Computed values

ordered Bi$_2$Te$_{0.75}$S$_{2.25}$ (#6) by rVV10 (remark: doubtful: the cell and its end members may not have kept one structure) → enthalpy of mixing ΔH$_{mix}$ from the Pnma end members Bi$_2$S$_3$ and Bi$_2$Te$_3$ 19.48 meV per atom